First-principles data

Compound; Space group; Case; Functional; Remark; Result
loss of one N atom from adsorbed NBN to the Ir(111) surface, leaving BN* and N*; -; -; harmonic transition-state theory on optB88-vdW//rev-vdW-DF2; the same calculation in rev-vdW-DF2 missed its lab check on barriers; "log10 k_f(200 °C) in s⁻¹ 2.6; log10 k_f(300 °C) in s⁻¹ 4.4; log10 k_f(400 °C) in s⁻¹ 5.7; log10 of the reverse rate constant in s⁻¹ at 300 °C, per site at unit coverages 1.2"
adsorbate-free Rh(111); -; "surface Rh atom (bonded to 9 Rh, and to Co of the adsorbate; level with the adsorbate-free surface's top heavy atom) beside intact adsorbed CoCp(CO)2, at a coverage of 1.01/nm²"; PBEsol ΔSCF on r2SCAN+rVV10 geometries; "its lab check passed, but had no case like this; at best metastable, as a reacted form is lower"; "binding energy E_b of the rhodium 3d5/2 level with respect to the Fermi energy after calibration to one experimental line 306.91 eV; XPS chemical shift of Rh 3d5/2 from the substrate component -0.31 eV"
ZnTe (zinc telluride); F-43m; P_{Te} defect, μ_i = μ_i(pure element) for every species; HSE06; not checked against measurements; "E_form (E_F at midgap) 0.48 eV; favoured charge state with the Fermi energy at the middle of the band gap -1 e; E_f(q = -1, E_F = E_VBM) 1.65 eV"
bare W(110); -; "MoCl5 adsorbed on a full inhibitor layer of 1,2-ethanedithiol (bound by ethanedithiol → C2H4* + 2 S* + H2; 2.0 per nm²), less one molecule per cell,, 1.48 nm² cell"; rev-vdW-DF2//r2SCAN+rVV10; "not checked against measurements; the inhibitors move aside, over an unknown barrier"; adsorption energy of the intact molecule, negative when bound -5.07 eV
zinc at the Σ9 (221)[1-10] symmetric tilt grain boundary in bcc molybdenum; -; one impurity atom per 0.89 nm²; PBEsol; the same calculation in r2SCAN missed its lab check; E_seg at the most favorable segregation site, relative to a substitutional site in bulk Mo (negative if bound) -0.87 eV
amorphous 1:3:6 indium-gallium-zinc oxide; -; O atom (bonded to 2 Ga and 2 Zn at 1.88 to 2.19 Å), pristine, quenched model 3; r2SCAN; "such values missed their lab check; a learned potential made the glass"; "nuclear quadrupole coupling constant C_Q of ¹⁷O 1.87 MHz; η (EFG) 0.55"
gas-phase reaction AlMe3(NCMe) → AlMe3 + MeCN; -; NCMe: acetonitrile; ωB97M-V//PBE0-D3(BJ); this method missed its lab check; "enthalpy of bond dissociation at 298 K 68.4 kJ/mol; Δ_rG (298 K, 1 bar) 24 kJ/mol; Δ_rG (500 K, 1 bar) -6 kJ/mol; Δ_rG (700 K, 1 bar) -36 kJ/mol"
TiAl (titanium monoaluminide); P4/mmm; superlattice intrinsic stacking fault (SISF) on (111), fault vector 1/6[11-2]; LDA on r2SCAN geometries; the same calculation in r2SCAN missed its lab check; fault energy per unit area 165 mJ/m²